Task: estimate the PBEsol result for Nb₈Ir in I4/mmm.
Answer: formation enthalpy -0.2 eV atom⁻¹